crystal; functional; remark; excess energy of C on a substitutional site over the most favorable C configuration there [eV]; interstitial carbon energy relative to the most stable carbon state there [eV]
C diffusion along the Σ19 (116)[1-10] symmetric tilt grain boundary in bcc Mo; r²SCAN; this method missed its lab check; 1.21; 0.00